PBEsol ΔSCF on r²SCAN+rVV10 geometries run on F-terminated monoclinic HfO2(001) (7.6 bridging F/nm²), surface Hf atom (bonded to 4 O and 2 F, and to O of the adsorbate; 1.0 Å below the adsorbate-free surface's top heavy atom) beside intact adsorbed MeOH, at a coverage of 0.95/nm² (remark: its lab check passed, but had no case like this; one of several forms of this termination; the surface is metastable, as it has a lower form; its calibration, in a metal, may not carry over; less sure for a transition metal in a compound) finished: Hf 4f7/2 BE (vs. E_vac of the adsorbate-free surface, one-point calibration to experiment) = 22.30 eV